Calculated properties

BePbSn2Te4 (P2/m) was studied in DFT-r2SCAN, where its mean distance from the Be site to its 6 nearest neighbours equals 2.907 Å.
Within DFT-HSE06, BeCuF4 (P2_1/c, monoclinic) is found to have a mean distance from the Be site to its 6 nearest neighbours of 1.814 Å.